DFT results

CaSiTeO6 [P21/c]; Boltzmann equation in the hybrid HSE06; share of the lattice thermal conductivity that is tunnelling between modes at 300 K by the Boltzmann equation in HSE06 19.70 %; ratio of the best direction's lattice thermal conductivity to the worst's at 300 K by the Boltzmann equation in HSE06 1.31; lattice thermal conductivity in its worst direction at 300 K by the Boltzmann equation in HSE06 2.36 W/(m K); mean width of the phonons, as a share of their frequency, at 300 K by the Boltzmann equation in HSE06 2.44 %; mean lattice thermal conductivity in HSE06 at 300 K 2.7 W/(m K)